Task: estimate the DFT-r2SCAN result for BaMg2FeH8 in P-3m1.
Answer: formation energy per atom -0.4 eV atom⁻¹

Q: What does BEEF-vdW give for ScHf2Zr4 in No. 166 (remark: doubtful: it includes the strain energy of another functional's geometry)?
A: The formation energy per atom is 0.0 eV atom⁻¹.

Task: estimate the MACE-MPA-0 (machine-learned potential) result for barium zincate (BaZnO2) in No. 152.
Answer: formation energy per atom -2.1 eV atom⁻¹

Task: estimate the DFT (LDA) result for V2Se5 in No. 59 (remark: doubtful: it includes the strain energy of another functional's geometry).
Answer: formation energy per atom -0.2 eV atom⁻¹

Task: estimate the DFT-r2SCAN result for scandium monogermanide (ScGe) in No. 141.
Answer: formation energy per atom -0.9 eV atom⁻¹

Q: What does SOGGA11 give for Zr5SeS3 in Cm (remark: doubtful: it includes the strain energy of another functional's geometry)?
A: The formation energy per atom is -1.4 eV atom⁻¹.

Task: estimate the DFT-r2SCAN result for Mg2Y2AgAu3 in I4mm.
Answer: formation energy per atom -0.6 eV atom⁻¹

Q: What does DFT (LDA) give for W4S6TeSe in No. 6 (remark: doubtful: it includes the strain energy of another functional's geometry)?
A: The formation energy per atom is -0.8 eV atom⁻¹.

Q: What does PET-OMat-S (machine-learned potential) give for HfZr3Ru4Co16 in No. 215?
A: The formation energy per atom is -0.2 eV atom⁻¹.

Q: What does optB86b-vdW give for V3Si2 in P4/mbm (remark: doubtful: it includes the strain energy of another functional's geometry)?
A: The formation energy per atom is -0.5 eV atom⁻¹.

Q: What does DFT-HSE06 give for Ti2VSi2Ge in No. 65 (remark: doubtful: it includes the strain energy of another functional's geometry)?
A: The formation energy per atom is -0.5 eV atom⁻¹.

Task: estimate the TM result for KNaPH in No. 156 (remark: doubtful: it includes the strain energy of another functional's geometry).
Answer: formation energy per atom -0.3 eV atom⁻¹